When Zn2GeSe4 [I-4] is calculated with r2SCAN+rVV10, the modulus of elasticity in shear is 28 GPa and the Young's modulus is 70 GPa. When PtAlO4 [Cmmm] is calculated with r2SCAN, the modulus of elasticity in shear is 113 GPa and the Young's modulus is 293 GPa. When rubidium dititanate [P-43m] is calculated with r2SCAN, the modulus of elasticity in shear is 10 GPa and the Young's modulus is 26 GPa. When Rb4Ta5W10N20 [Amm2] is calculated with r2SCAN, the modulus of elasticity in shear is 94 GPa and the Young's modulus is 247 GPa. We ran r2SCAN on La4O5Te [P-3m1] and found that its modulus of elasticity in shear is 42 GPa and its Young's modulus is 112 GPa. We ran r2SCAN+U on K16CoMo7O32 [Pm] and found that its modulus of elasticity in shear is 11 GPa and its Young's modulus is 29 GPa. We ran r2SCAN on Sr5Ga6O14 [P2_1/c] and found that its modulus of elasticity in shear is 37 GPa and its Young's modulus is 100 GPa. We ran r2SCAN on SrMg2Pt2 [I4/mmm] and found that its modulus of elasticity in shear is 31 GPa and its Young's modulus is 82 GPa. We ran r2SCAN on LiCu5Mg3Zn4Al4Se16 [P1] and found that its modulus of elasticity in shear is 25 GPa and its Young's modulus is 66 GPa. When NaTi5O4 [P63/mmc] is calculated with r2SCAN+rVV10, the modulus of elasticity in shear is 86 GPa and the Young's modulus is 220 GPa. We ran r2SCAN on Tl2RuO6 [P4_2/mnm] and found that its modulus of elasticity in shear is 40 GPa and its Young's modulus is 110 GPa. We ran r2SCAN+rVV10 on ZrTiMo2O10 [P-1] and found that its modulus of elasticity in shear is 45 GPa and its Young's modulus is 112 GPa. We ran r2SCAN+U on ZnV3O8 [C2/c] and found that its modulus of elasticity in shear is 45 GPa and its Young's modulus is 120 GPa. When Ba2SrH6 [P-62m] is calculated with r2SCAN, the modulus of elasticity in shear is 25 GPa and the Young's modulus is 61 GPa. We ran r2SCAN+rVV10 on Fr2O [R-3m] and found that its modulus of elasticity in shear is 7 GPa and its Young's modulus is 18 GPa. When Mo17TcS36 [Amm2] is calculated with r2SCAN+rVV10, the modulus of elasticity in shear is 38 GPa and the Young's modulus is 94 GPa. When HgVO3 [P-1] is calculated with r2SCAN+rVV10, the modulus of elasticity in shear is 25 GPa and the Young's modulus is 67 GPa. When GdBi11Ge12Te36 [C2] is calculated with r2SCAN+rVV10, the modulus of elasticity in shear is 13 GPa and the Young's modulus is 33 GPa. We ran r2SCAN on TlGa12As13 [R3] and found that its modulus of elasticity in shear is 45 GPa and its Young's modulus is 111 GPa. When Zr2AlN [P6_3/mmc] is calculated with r2SCAN, the modulus of elasticity in shear is 105 GPa and the Young's modulus is 255 GPa. We ran r2SCAN+rVV10 on Ca2Zn2As2S [R-3m] and found that its modulus of elasticity in shear is 42 GPa and its Young's modulus is 105 GPa. We ran PBEsol on Ag2HgSnTe4 [P-42m] and found that its modulus of elasticity in shear is 12 GPa and its Young's modulus is 33 GPa. When Li2ZnF4 [Fd-3m] is calculated with r2SCAN, the modulus of elasticity in shear is 25 GPa and the Young's modulus is 67 GPa. We ran r2SCAN+rVV10 on MgMo2O6 [P4_2/mnm] and found that its modulus of elasticity in shear is 102 GPa and its Young's modulus is 259 GPa.